Formula & Space group & System & Functional & Result \\
\hline
Li$_3$PTeSe$_3$ & Cm & (100) biaxial strain, ε = +0.75% & PBEsol & energy relative to the unstrained cell 0.391 meV/atom; mean in-plane stress, positive in tension 0.349 GPa \\
Ca$_2$FeCo$_3$Si$_2$P$_2$ & C2 & under biaxial strain of +2.4% in the (001) plane, other dimensions fixed & PET-MAD-S 1.6 (machine-learned potential) & energy relative to the unstrained cell 12.81 meV/atom; mean in-plane stress, positive in tension 5.607 GPa \\
wurtzite BN & - & [1-100], [11-20] shear strain component = +3.38% & optPBE-vdW & energy relative to the unstrained cell 8.464 meV/atom; shear stress 13.32 GPa \\
Sn2PtS3Se3 & P3m1 & -1.2% uniaxial strain along [0001] & rVV10 & energy relative to the unstrained cell 0.262 meV/atom; uniaxial stress, positive in tension -0.297 GPa \\
zinc-blende SiGe & F-43m & +3% shear strain between [001] and [110] & vdW-DF3-opt2 & energy relative to the unstrained cell 4.148 meV/atom; shear stress 2.063 GPa \\
Al$_4$NAs$_3$ & Amm2 & under biaxial strain of +3% in the (010) plane, other dimensions fixed & r²SCAN-L & energy relative to the unstrained cell 18.43 meV/atom; mean in-plane stress, positive in tension 5.010 GPa \\
ScAlPAs & R3m & (11-20) biaxial strain, ε = -1% & PBEsol & energy relative to the unstrained cell 1.529 meV/atom; mean in-plane stress, positive in tension -1.000 GPa \\
β-HgS & F-43m & +1% uniaxial strain along [001], other dimensions held & optPBE-vdW & energy relative to the unstrained cell 0.412 meV/atom; uniaxial stress, positive in tension 0.561 GPa \\